{"formula": "Sc4Pd3Si", "sg": "Im-3m", "xc": "DFT (r2SCAN)", "modulus of rigidity (G) [GPa]": 38, "modulus of elasticity [GPa]": 102}